Compound & Space group & Case & Method & Strain energy [meV/atom] & Average in-plane stress (tensile positive) [GPa] \\
\hline
La2ScAlO6 & I4/m & +0.5% equibiaxial strain in (100) & PET-MAD-S 1.6 (machine-learned potential) & 0.687 & 1.797 \\